Calculations on La4MgMo2O12 in P-1 with r²SCAN+U yield a shear modulus of elasticity of 53 GPa and a Young's modulus of 137 GPa.
With r²SCAN+DMFT at 600 K with a fixed double counting, we obtain for CuAu-I-type platinum manganese (double counting: fixed, kelvin: 600) a magnetic-ion character at the poorer band edge in DMFT, set to 0 if gapless or if a wide band determines the gap of 0.00 %.
Calculations on BaZn₂O₃ in Immm with HSE06 yield a calculated band-gap energy of 3.16 eV.
With PBEsol, we obtain for MnB2 in P6/mmm a shear modulus of elasticity of 180 GPa and a Young's modulus of 439 GPa.
Calculations on BaCd2P2 in P-3m1 with AFQMC on cohesion (against r²SCAN+rVV10) yield an auxiliary-field quantum Monte Carlo correction to the cohesive energy of -0.20 eV per atom.
With r²SCAN, we obtain for Ca₃SiBr₂ in C2/m an incompressibility of 28 GPa.
With PBEsol+DMFT at 300 K, we obtain for Ba₂CoGe₂O₇ in P4̄2₁m (double counting: following, bands: pbesol, kelvin: 300) a magnetic-ion character at the poorer band edge in DMFT, set to 0 if gapless or if a wide band determines the gap of 1 %.
With HSE06, we obtain for MnFeO(PO₄) in Pnma an average altermagnetic spin splitting (HSE06) of 0.0093 eV.
Calculations on Y₃Ni₃Ga₈ in Immm with PBEsol yield a shear modulus of elasticity of 67 GPa and a Young's modulus of 166 GPa.
With r²SCAN+DMFT on the frontier bands at 600 K, we obtain for calcite-type vanadium borate in R3̄c a single-axis instantaneous local moment (frontier-band DMFT) of 2 Bohr magnetons.
With r²SCAN, we obtain for CaPd₅ in P6/mmm an incompressibility of 129 GPa.
Calculations on a (1 1 1)-oriented Nb₅Ge₃ surface in I4/mcm with r²SCAN yield an E_vac − EF of 4.18 eV.